- T-phase (P42/nmc) Hf₀.₅Zr₀.₅O₂ (112) film with 8 layers of metal ions and vacuum on both sides, indexed on a 3.6 × 3.6 × 5.2 Å cell, Hf and Zr in alternate planes, with 3 HCl taken up on each face per 37 Å² cell: r²SCAN+rVV10 (remark: not checked against measurements; it may have no barrier to the lower form; sensitive to the arrangement of H; only metastable) mean bond length of Cl bound to 1 cation (at the face with the lower vacuum level) 2.52 Å, mean Bader charge of Cl bound to 1 cation (at the face with the lower vacuum level) -0.66 e, mean bond length of Cl bound to 2 cations (at the face with the lower vacuum level) 2.63 Å, mean Bader charge of Cl bound to 2 cations (at the face with the lower vacuum level) -0.69 e, mean bond length of O bound to 3 cations (at the face with the lower vacuum level) 2.08 Å, mean Bader charge of O bound to 3 cations (at the face with the lower vacuum level) -1.30 e